NbS2, 2D slab, in-plane strain: +3%, biaxial / DFT (PBEsol) / lowest zone-center optical phonon frequency (negative if imaginary): 199.6 cm⁻¹
SnAgLi2 in Fm-3m / DFT (PBEsol) / lowest zone-center optical phonon frequency (negative if imaginary): 82.45 cm⁻¹